Sc2AsTe in P6_3/mmc / HSE12 / electronic DOS in a window of about ±0.4 eV centered on the Fermi energy: 0.371 states/eV per atom
Lu5Sn3O (lutetium tin oxide) in Fmmm, P on the O site, substitution level 1/4 / GAM / electronic DOS in a window of about ±0.4 eV centered on the Fermi energy: 0.627 states/eV per atom